## fcc Co (100) on cubic GaAs (100)
r²SCAN+rVV10 with HSE06 band edges results
remark: this method failed a lab check: a barrier's change between two metals on one substrate
electron barrier: 1.06 eV
hole barrier: 0.25 eV
lab value: Co on GaAs: Schottky barrier for electrons = 0.76 eV (single crystal, film, 2e+17 carriers per cm³, 298 K, electrodeposited epitaxial Co, same for (001), (011) and (111)B, I-V and C-V), Schottky barrier for holes = 0.61 eV (p-type, I-V)

## SiGe (110) with a TiRu overlayer
DFT (r2SCAN) results
interface energy: 0.94 J/m²

## rhombohedral GeSb<sub>2</sub>Te<sub>4</sub> (0001) on a rhombohedral MgTiO<sub>3</sub> (0001) substrate
r²SCAN+rVV10 results
work of separation: 0.37 J/m²
shortest distance across: 3.08 Å
interface dipole: -0.22 eV

## TiN (001)/Ti-terminated TiB<sub>2</sub> (0001)
r²SCAN+rVV10 results
work of separation: 3.15 J/m²
work of adhesion (at most twice the metal's surface energy): 3.15 J/m²
contact angle: 40 degrees
spacing: 2.04 Å